First-principles data

Crystal & System & Method & Einstein frequency along the stiffest axis (all other atoms fixed) [cm^-1] & Second-highest vibrational wavenumber from the single-atom partial Hessian (all other atoms frozen) [cm^-1] & Single-atom vibrational frequency in the softest direction with all other atoms frozen [cm^-1] \\
\hline
4H-SiC & Ga-Si pair (Ga_Si–Si_C), 4H polytype, charge 0, Cs symmetry, atom: the defect's Si, with 3 Si and 1 Ga as neighbours & r2SCAN meta-GGA & 517 & 498 & 416 \\